Computed values

Task: estimate the HISS result for substitutional C on an O site near the amorphous SiO₂/amorphous InGaZnO₄ interface (6.4 angstroms inside the InGaZnO₄ (amorphous) from interface 2) (remark: one site in one model; one charge is only metastable; includes a wider rearrangement of the stack; an unsure charge correction; its depth differs with its charge; the same calculation in HSE06 missed its lab check).
Answer: +6/+5 CTL referenced to the VBM of amorphous InGaZnO₄ 4.74 eV